CdHgSSe in P222, 2:2 superlattice; DFT (PBE); average bond length from Hg to its 4 closest atoms: 2.655 Å
CdHgZn2Se2Te2 in Pc, 2:2 superlattice; DFT (PBEsol); average bond length from Hg to its 4 closest atoms: 2.695 Å; average bond length from Cd to its 4 closest atoms: 2.678 Å